SevenNet-l3i5 (machine-learned potential) run on TiMoN2 [R-3m] finished: ΔHf = -0.96 eV atom⁻¹
PW91 run on zirconium monogermanide [Cmcm] finished: average DOS within approximately ±0.4 eV of the Fermi level = 0.411 states/eV per atom
DFT-PBE run on Nb5MoC3N3 [P3m1] finished: average DOS within approximately ±0.4 eV of the Fermi level = 0.440 states/eV per atom
PBE+D3(BJ) run on In8Te3Se3S2 [P3m1], +2.4% [1-100] uniaxial strain finished: elastic strain energy = 2.609 meV atom⁻¹, longitudinal stress in uniaxial tension (+) or compression (−) = 1.131 GPa
DFT (LDA) run on PbGePAs [R3m] (remark: without LO-TO splitting) finished: ω_max(Γ) = 413 cm⁻¹
PET-OMAD-S+D3(BJ) (machine-learned potential) run on SbInSe2Te [R3m] finished: ΔHf = -0.28 eV atom⁻¹
HSE06@PBE run on Ba2PCl [R-3m], +4.5% uniaxial strain along [1-100], other dimensions held finished: theoretical minimum direct band gap = 1.729 eV
DFT-PBE run on MgO [Fm-3m], at 6 GPa finished: conduction-band effective mass = 0.35 m_e
DFT (LDA) run on Li2AgPd [Fm-3m] finished: B0 = 79 GPa
mBJ run on Si2GeO6 [C222], (010) plane strained biaxially by +1% (remark: doubtful) finished: hole effective mass (harmonic mean over directions) = 3.810 m_e
PET-OMAD-S (machine-learned potential) run on ordered PbS0.5Te0.5 [R-3m], +1% biaxial (11-20) strain at constant perpendicular cell length finished: elastic strain energy = 1.997 meV atom⁻¹, mean in-plane stress σ∥ (positive = tensile) = 1.057 GPa
r2SCAN+D3(BJ) run on indium(I) iodide [Cmcm] finished: theoretical Eg = 1.52 eV
DFT-HSE06 run on rutile titania, +3% [110] uniaxial strain finished: theoretical minimum direct band gap = 3.334 eV [expt.: unstrained TiO2 (rutile, P42/mnm): smallest direct gap 3.2 eV]
DFT-PBE run on Sc6HgAlC2 [P4/mmm] finished: theoretical Eg = 0.00 eV
HSE06@PBE run on BaZnF2Cl2 [R-3m] finished: theoretical minimum direct band gap = 5.439 eV
r2SCAN+rVV10+SOC run on t-tellurium, pressurized to 1.5 GPa finished: min. optical phonon freq. at Γ (imag. as negative) = 88.05 cm⁻¹